DFT results

Ba3 O1 Zn1 (space group Pnma, no. 62) was studied in r2SCAN, where its magnetic moment equals 0.00 μB per atom.